Simulation summary

At the r2SCAN shifted to the HSE06 gap level, InAc$_2$SbO$_7$ (space group No. 74) shows a RI (long-wavelength limit) of 1.97, a high-frequency dielectric constant ε$_∞$ of 3.89, a real part of the complex refractive index at 589 nm of 2.01, an optical anisotropy Δn in the long-wavelength limit of 0.006, a Δn(589 nm) of 0.006 and a reciprocal dispersive power of 34.

At the r2SCAN shifted to the HSE06 gap+SOC level, BiRbSiS$_4$ (space group No. 14) shows a RI (long-wavelength limit) of 2.53, a high-frequency dielectric constant ε$_∞$ of 6.39, a real part of the complex refractive index at 589 nm of 2.85, an optical anisotropy Δn in the long-wavelength limit of 0.179, a Δn(589 nm) of 0.301 and a direct absorption onset at α = 1 μm⁻¹ of 2.41 eV.

According to r2SCAN+U shifted to the HSE06 gap, PtFe$_2$Ba$_3$O$_9$ (space group No. 186) has a RI (long-wavelength limit) of 3.08, a high-frequency dielectric constant ε$_∞$ of 9.48, a real part of the complex refractive index at 589 nm of 2.45, an optical anisotropy Δn in the long-wavelength limit of 0.213, a Δn(589 nm) of 0.039 and a direct absorption onset at α = 1 μm⁻¹ of 0.95 eV.

According to r2SCAN+rVV10 shifted to the HSE06 gap, C$_2$H$_{10}$N$_2$O$_6$P$_2$Zn$_2$ (space group No. 14) has a RI (long-wavelength limit) of 1.59, a high-frequency dielectric constant ε$_∞$ of 2.52, a real part of the complex refractive index at 589 nm of 1.60, an optical anisotropy Δn in the long-wavelength limit of 0.021, a Δn(589 nm) of 0.021 and a reciprocal dispersive power of 67.

According to r2SCAN shifted to the HSE06 gap, Gd3InS6 (space group Pnnm) has a RI (long-wavelength limit) of 2.70, a high-frequency dielectric constant ε$_∞$ of 7.27, a real part of the complex refractive index at 589 nm of 2.96, an optical anisotropy Δn in the long-wavelength limit of 0.073, a Δn(589 nm) of 0.153 and a direct absorption onset at α = 1 μm⁻¹ of 2.38 eV.

According to r2SCAN+rVV10 shifted to the HSE06 gap, TmAgRbCl$_5$ (space group No. 15) has a RI (long-wavelength limit) of 1.72, a high-frequency dielectric constant ε$_∞$ of 2.95, a real part of the complex refractive index at 589 nm of 1.74, an optical anisotropy Δn in the long-wavelength limit of 0.031, a Δn(589 nm) of 0.034 and a reciprocal dispersive power of 38.

At the r2SCAN shifted to the HSE06 gap+SOC level, K2AcBiS4 (space group P2/m) shows a RI (long-wavelength limit) of 2.45, a high-frequency dielectric constant ε$_∞$ of 6.01, a real part of the complex refractive index at 589 nm of 2.74, an optical anisotropy Δn in the long-wavelength limit of 0.217, a Δn(589 nm) of 0.352 and a direct absorption onset at α = 1 μm⁻¹ of 2.45 eV.

According to r2SCAN shifted to the HSE06 gap, ScCmSe3 (space group Cmcm) has a RI (long-wavelength limit) of 2.96, a high-frequency dielectric constant ε$_∞$ of 8.77, a real part of the complex refractive index at 589 nm of 3.42, an optical anisotropy Δn in the long-wavelength limit of 0.094, a Δn(589 nm) of 0.035 and a direct absorption onset at α = 1 μm⁻¹ of 1.80 eV.

According to r2SCAN shifted to the HSE06 gap, Bi$_2$Ni$_4$Zr$_3$Sb$_2$ (space group No. 121) has a RI (long-wavelength limit) of 4.29, a high-frequency dielectric constant ε$_∞$ of 18.4, a real part of the complex refractive index at 589 nm of 4.92, an optical anisotropy Δn in the long-wavelength limit of 0.008, a Δn(589 nm) of 0.687 and a direct absorption onset at α = 1 μm⁻¹ of 1.35 eV.

According to r2SCAN shifted to the HSE06 gap, CsKAgF6 (space group C2) has a RI (long-wavelength limit) of 1.59, a high-frequency dielectric constant ε$_∞$ of 2.53, a real part of the complex refractive index at 589 nm of 1.69, an optical anisotropy Δn in the long-wavelength limit of 0.054, a Δn(589 nm) of 0.126 and a direct absorption onset at α = 1 μm⁻¹ of 2.21 eV.

According to r2SCAN shifted to the HSE06 gap, UNa$_2$SiO$_6$ (space group No. 84) has a RI (long-wavelength limit) of 1.76, a high-frequency dielectric constant ε$_∞$ of 3.11, a real part of the complex refractive index at 589 nm of 1.79, an optical anisotropy Δn in the long-wavelength limit of 0.066, a Δn(589 nm) of 0.063 and a reciprocal dispersive power of 34.

At the r2SCAN+rVV10 shifted to the HSE06 gap level, C17H13AgClN3S (space group P-1) shows a RI (long-wavelength limit) of 1.89, a high-frequency dielectric constant ε$_∞$ of 3.56, a real part of the complex refractive index at 589 nm of 1.95, an optical anisotropy Δn in the long-wavelength limit of 0.397, a Δn(589 nm) of 0.454 and a reciprocal dispersive power of 19.